First-principles data

[BEEF-vdW] Pd₆CdMg₃Si₂ (R3m) (remark: doubtful: the cell and its end members may not have kept one structure): ΔE_mix vs. R-3m Mg₂Pd₃Si and R-3m Cd₂Pd₃Si = -4.738 meV per atom